First-principles data

Calculations on Ba6In4O10TeSe (I4/mmm) with DFT-HSE06 yield an energy of mixing from Ba3In2O5Se and Ba3In2O5Te in the P4/mmm structure of 3.072 meV/atom.
With DFT-PBEsol, we obtain for a neutral Li interstitial in TiTaV2O6 (R3) (40-atom cell) a density of states within about 0.4 eV of the Fermi level of 0.446 states/eV per atom, a spin polarisation near the Fermi level of 27.02 %, a net spin moment of the cell of 14.88 μB and a largest spin moment on one atom of 1.402 μB.